{"compound": "tetragonal RhSn₂", "space_group": "I4/mcm, no. 140", "system": "(110) in-plane biaxial strain of +2%", "method": "MACE-MPA-0 (machine-learned potential)", "lowest zone-center optical phonon frequency (negative if imaginary) [cm^-1]": 79.18}
{"compound": "trigonal Cr₂MoVN₄", "space_group": "P3m1, no. 156", "system": "(0001) in-plane biaxial strain of +0.8%", "method": "DFT-PBEsol", "lowest zone-center optical phonon frequency (negative if imaginary) [cm^-1]": 161.3}
{"compound": "cubic mercury telluride (HgTe)", "space_group": "F-43m, no. 216", "system": "(001) in-plane biaxial strain of -4.5%", "method": "BEEF-vdW", "lowest zone-center optical phonon frequency (negative if imaginary) [cm^-1]": 94.00}
{"compound": "tetragonal Cu₄S₃O", "space_group": "I-42m, no. 121", "system": "under 7.5 GPa pressure", "method": "hybrid DFT (HSE06)", "lowest zone-center optical phonon frequency (negative if imaginary) [cm^-1]": 95.92}
{"compound": "tetragonal KAg₂SbSe₄", "space_group": "I-42m, no. 121", "system": "(100) in-plane biaxial strain of -1%", "method": "DFT-PBEsol", "lowest zone-center optical phonon frequency (negative if imaginary) [cm^-1]": -26.91}
{"compound": "orthorhombic ordered Cs₀.₅Li₀.₅AuF₄", "space_group": "Imm2, no. 44", "method": "hybrid DFT (HSE06)", "lowest zone-center optical phonon frequency (negative if imaginary) [cm^-1]": -190.6}
{"compound": "NaIn2I3", "space_group": "Immm", "system": "-4.5% biaxial strain in the (010) plane, other dimensions held", "method": "DFT (LDA)", "lowest zone-center optical phonon frequency (negative if imaginary) [cm^-1]": -28.18}
{"compound": "rhombohedral Mg₂Pb₃S₅", "space_group": "R-3m, no. 166", "method": "DFT (r2SCAN)", "lowest zone-center optical phonon frequency (negative if imaginary) [cm^-1]": 37.05}
{"compound": "tetragonal AuBiO₄", "space_group": "I-4, no. 82", "method": "MACE-MPA-0 (machine-learned potential)", "remark": "doubtful: it relaxed to a cell whose proportions differ from the given one's by over 8%", "lowest zone-center optical phonon frequency (negative if imaginary) [cm^-1]": 107.0}
{"compound": "rhombohedral Al₇As₂Sb₅", "space_group": "R3m, no. 160", "system": "under uniaxial strain of -1% in the [11-20] direction", "method": "DFT (r2SCAN)", "lowest zone-center optical phonon frequency (negative if imaginary) [cm^-1]": 32.95}
{"compound": "rhombohedral cesium nitrate (CsNO₃)", "space_group": "R32, no. 155", "method": "DFT (LDA)", "lowest zone-center optical phonon frequency (negative if imaginary) [cm^-1]": -77.58}
{"compound": "ZrCuGa5", "space_group": "P4/mmm", "method": "PET-OMat-S (machine-learned potential)", "lowest zone-center optical phonon frequency (negative if imaginary) [cm^-1]": 74.41}
{"compound": "cubic HfAg₂In", "space_group": "Fm-3m, no. 225", "method": "DFT-PBEsol", "lowest zone-center optical phonon frequency (negative if imaginary) [cm^-1]": 111.6, "electron mean free path λ (300 K) [nm]": 7.721}
{"compound": "tetragonal Hf₄AgCu", "space_group": "P4/mmm, no. 123", "method": "DFT-PBEsol", "lowest zone-center optical phonon frequency (negative if imaginary) [cm^-1]": 56.67}
{"compound": "monoclinic CsLiMgO₂", "space_group": "C2/m, no. 12", "method": "DFT (r2SCAN)", "lowest zone-center optical phonon frequency (negative if imaginary) [cm^-1]": 37.09}
{"compound": "trigonal In₂GaTeSe₂", "space_group": "P3m1, no. 156", "system": "under uniaxial strain of -0.8% in the [11-20] direction", "method": "r2SCAN+D3(BJ)", "lowest zone-center optical phonon frequency (negative if imaginary) [cm^-1]": 13.31}
{"compound": "Ba2CaB2Te2Se4", "space_group": "P-1", "method": "SevenNet-0+D3(BJ) (machine-learned potential)", "lowest zone-center optical phonon frequency (negative if imaginary) [cm^-1]": 32.32}
{"compound": "C40 tungsten disilicide", "system": "under uniaxial strain of +1% in the [1-100] direction", "method": "DFT (LDA)", "lowest zone-center optical phonon frequency (negative if imaginary) [cm^-1]": 154.9}
{"compound": "tetragonal La₂GeMoO₈", "space_group": "I-4, no. 82", "method": "DFT-PBEsol", "lowest zone-center optical phonon frequency (negative if imaginary) [cm^-1]": 65.92}
{"compound": "tetragonal V₃Al", "space_group": "P4/mmm, no. 123", "system": "(100) in-plane biaxial strain of -0.8%", "method": "DFT (r2SCAN)", "lowest zone-center optical phonon frequency (negative if imaginary) [cm^-1]": 185.6}
{"compound": "tetragonal VRe₂", "space_group": "I4/mmm, no. 139", "method": "DFT (r2SCAN)", "lowest zone-center optical phonon frequency (negative if imaginary) [cm^-1]": 151.7}
{"compound": "triclinic Ga₃As₃Te₄Se₂", "space_group": "P-1, no. 2", "method": "PET-OMAD-S (machine-learned potential)", "lowest zone-center optical phonon frequency (negative if imaginary) [cm^-1]": -29.19}
{"compound": "tetragonal SrAuLiSi₂", "space_group": "I-4m2, no. 119", "method": "PET-OMAD-S (machine-learned potential)", "lowest zone-center optical phonon frequency (negative if imaginary) [cm^-1]": 97.60}
{"compound": "rhombohedral CsNa₂LaBr₆", "space_group": "R3, no. 146", "method": "DFT (r2SCAN)", "lowest zone-center optical phonon frequency (negative if imaginary) [cm^-1]": 33.28, "average high-frequency dielectric constant": 2.830, "zero-frequency electronic refractive index (directional average)": 1.682, "birefringence Δn (ne − no)": -0.009}